crystal  symmetry  system  method  remark  result
RhAl  Pm-3m  Zr on Rh's site  RPBE on r2SCAN geometries  not checked against measurements; may not be converged with the cell's size  heat of solution of zirconium (references: bulk Zr and bulk Rh) 3.05 eV
tetragonal MoSi2 (molybdenum disilicide)  I4/mmm  Cr incorporated on the Si sublattice (Cr_Si), rich limits set by the pure elements or spontaneous vacancies, ignoring other compounds  PBEsol on r2SCAN geometries  not checked against measurements; may not be converged with the cell's size  defect formation energy of dissolved Cr, Mo-rich chemical potentials, bulk Cr reference 1.87 eV; defect formation energy of dissolved Cr, Si-rich chemical potentials, bulk Cr reference 2.77 eV
hexagonal Ta5N6  P6_3/mcm  O at a vacancy trap on the N sublattice, O next to 5 Ta and 1 N, including the vacancy's formation, O taken from O2 gas, removed N referred to the pure element  DFT-r2SCAN  not checked against measurements; the real crystal is probably full of vacancies, unlike this ideal one  solution energy E_sol excluding zero-point energy -1.27 eV; ZPE-corrected solution energy -1.24 eV
extra Ir atom in PSG with P:Si = 1:8  -  charge +2, Fermi level at mid-gap, mean over cells' lowest sites  r2SCAN+rVV10 on r2SCAN geometries  not checked against measurements; the glass is a bond-switching model  E_sol vs. bulk Ir 6.79 eV; E_sol vs. isolated Ir atom -0.79 eV
Mo_i in amorphous Y2Si2O7  -  charge +2, Fermi level at mid-gap, mean over cells' lowest sites  r2SCAN+rVV10 on r2SCAN geometries  not checked against measurements; a learned potential made the glass  E_sol vs. bulk Mo 2.20 eV; E_sol vs. isolated Mo atom -3.79 eV
hexagonal TaB2 (tantalum diboride)  P6/mmm  Mn at an interstitial site (Mn_i)  RPBE on r2SCAN geometries  not checked against measurements; it pushes an atom of B off its site  E_sol(Mn) vs. bulk Mn 4.92 eV
orthorhombic RhSi (rhodium silicide)  Pnma  Sb at an interstitial site (Sb_i)  PBEsol on r2SCAN geometries  not checked against measurements; it pushes an atom of Si off its site  E_sol(Sb) vs. bulk Sb 3.76 eV
trigonal Nb2N (diniobium nitride)  P-31m  Cr incorporated on the Nb sublattice (Cr_Nb), rich limits set by the pure elements or spontaneous vacancies, ignoring other compounds  PBEsol on r2SCAN geometries  not checked against measurements  defect formation energy of dissolved Cr, Nb-rich chemical potentials, bulk Cr reference 1.55 eV; defect formation energy of dissolved Cr, N-rich chemical potentials, bulk Cr reference -0.05 eV